Calculated properties

intermetallic Gd2LuPt2 (space group R-3) by r2SCAN meta-GGA => bulk elastic modulus 83 GPa
Sr3PtN2 (space group Pnma) by r2SCAN meta-GGA => volume 22.9 A^3/atom
VSiSb (space group P4/nmm) by DFT (PBE) => crystallographic density D_x 6.70 g/cc, cohesive energy per atom 4.50 eV atom⁻¹, DOS at the Fermi level 0.24 per eV per atom
SmGaSb2 (samarium gallium antimonide) (space group C2221) by r2SCAN meta-GGA => bulk elastic modulus 66 GPa
sodium nitrate (space group C2/c) by DD-r2SCANH => theoretical VBM–CBM gap 8.92 eV
copper molybdate-III by r2SCAN meta-GGA => crystallographic density D_x 5.56 g/cc, cohesive energy per atom 5.13 eV atom⁻¹
SrCaMn2P4 (strontium calcium manganese phosphide) (space group Amm2) by r2SCAN meta-GGA => maximum local magnetic moment 3.64 μB, spontaneous magnetization 0.00 T, energy advantage of parallel spin alignment over the best alternative arrangement -540 meV per magnetic atom
Fe2O2(SO4) (space group R3m) by r2SCAN+U => volume 12.4 A^3/atom